tetragonal Pt4Cu in I4/mmm, #139 was studied in EAM (force field), where its elastic constant C44 equals 89.14 GPa, its Poisson's ratio (Hill average) equals 0.375, its longitudinal speed of sound in a polycrystal equals 4.096 km/s, its transverse speed of sound in a polycrystal equals 1.830 km/s and its elastic Debye temperature equals 254.0 K.

rhombohedral In3Ga2Al2P7 in R3m, #160 was studied in PET-OMat-S+D3(BJ) (machine-learned potential), where its elastic constant C44 equals 33.18 GPa, its Poisson's ratio (Hill average) equals 0.283, its Vickers hardness (empirical estimate) equals 5.705 GPa, its longitudinal speed of sound in a polycrystal equals 5.594 km/s, its transverse speed of sound in a polycrystal equals 3.076 km/s and its elastic Debye temperature equals 362.0 K.

Within PET-OMAD-S (machine-learned potential), hexagonal Au3Ag2In in P-6m2, #187 is found to have an elastic constant C44 of 34.75 GPa, a Poisson's ratio (Hill average) of 0.411, a longitudinal speed of sound in a polycrystal of 3.183 km/s, a transverse speed of sound in a polycrystal of 1.236 km/s and an elastic Debye temperature of 160.1 K.

Within PET-MAD-S 1.6+D3(BJ) (machine-learned potential), HgZn5S6 in P3m1 is found to have an elastic constant C44 of 23.78 GPa, a Poisson's ratio (Hill average) of 0.330, a longitudinal speed of sound in a polycrystal of 4.757 km/s, a transverse speed of sound in a polycrystal of 2.398 km/s and an elastic Debye temperature of 293.8 K.